formula; space group; system; theory; remark; result
Ba3Sc2TeO9; P6_3mc; conduction electrons; r2SCAN with spin–orbit coupling; -; "Seebeck coefficient at 600 K (doping 1e+18 per cm³) -573 μV/K; Seebeck coefficient at 600 K (doping 1e+19 per cm³) -375 μV/K; Seebeck coefficient at 600 K (doping 1e+20 per cm³) -188 μV/K; Seebeck coefficient at 600 K (doping 1e+21 per cm³) -55 μV/K"
BaAg2GeSeS3; Cm; conduction electrons; HSE06 with spin–orbit coupling; -; "Seebeck coefficient at 600 K (doping 1e+18 per cm³) -392 μV/K; Seebeck coefficient at 600 K (doping 1e+19 per cm³) -204 μV/K; Seebeck coefficient at 600 K (doping 1e+20 per cm³) -70 μV/K"
Li4P2S6; P-3m1; holes; r2SCAN with spin–orbit coupling; -; "Seebeck coefficient at 600 K (doping 1e+18 per cm³) 626 μV/K; Seebeck coefficient at 600 K (doping 1e+19 per cm³) 428 μV/K; Seebeck coefficient at 600 K (doping 1e+20 per cm³) 236 μV/K; Seebeck coefficient at 600 K (doping 1e+21 per cm³) 76 μV/K"
MgHg2Te3; Cmc2_1; positive charge carriers (holes); r2SCAN with spin–orbit coupling; The undoped crystal's own electrons and holes change the coefficient by 10 μV/K or more up to 10¹⁸ per cm³ at 600 K and up to 10¹⁹ at 900 K, and the second set's often at heavier doping and lower temperature too. Those values, of which some even have their sign reversed, hang on the gap, and on giving electrons and holes the same relaxation time. r2SCAN usually makes a gap too narrow. HSE06 gives these bands a gap of 0.83 eV; "Seebeck coefficient at 600 K (doping 1e+18 per cm³) 540 μV/K; Seebeck coefficient at 600 K (doping 1e+19 per cm³) 370 μV/K; Seebeck coefficient at 600 K (doping 1e+20 per cm³) 189 μV/K; Seebeck coefficient at 600 K (doping 1e+21 per cm³) 58 μV/K"
K3Cu3P2; R-3m; conduction electrons; r2SCAN with spin–orbit coupling; -; "Seebeck coefficient at 600 K (doping 1e+18 per cm³) -619 μV/K; Seebeck coefficient at 600 K (doping 1e+19 per cm³) -422 μV/K; Seebeck coefficient at 600 K (doping 1e+20 per cm³) -233 μV/K; Seebeck coefficient at 600 K (doping 1e+21 per cm³) -90 μV/K"
cubic BaF2; Fm-3m; positive charge carriers (holes); r2SCAN with spin–orbit coupling; The holes are so heavy that they may hop rather than move in bands, which the calculation assumes; "Seebeck coefficient at 600 K (doping 1e+18 per cm³) 928 μV/K; Seebeck coefficient at 600 K (doping 1e+19 per cm³) 730 μV/K; Seebeck coefficient at 600 K (doping 1e+20 per cm³) 532 μV/K; Seebeck coefficient at 600 K (doping 1e+21 per cm³) 333 μV/K"
C6H12MgO14P2; P-1; positive charge carriers (holes); r2SCAN with spin–orbit coupling; The holes are so heavy that they may hop rather than move in bands, which the calculation assumes; "Seebeck coefficient at 600 K (doping 1e+18 per cm³) 776 μV/K; Seebeck coefficient at 600 K (doping 1e+19 per cm³) 578 μV/K; Seebeck coefficient at 600 K (doping 1e+20 per cm³) 380 μV/K; Seebeck coefficient at 600 K (doping 1e+21 per cm³) 180 μV/K"
C16H8Cl2Cu2N4O2; P-1; positive charge carriers (holes); HSE06 with spin–orbit coupling; The holes are so heavy that they may hop rather than move in bands, which the calculation assumes; "Seebeck coefficient at 600 K (doping 1e+18 per cm³) 667 μV/K; Seebeck coefficient at 600 K (doping 1e+19 per cm³) 552 μV/K; Seebeck coefficient at 600 K (doping 1e+20 per cm³) 355 μV/K; Seebeck coefficient at 600 K (doping 1e+21 per cm³) 156 μV/K"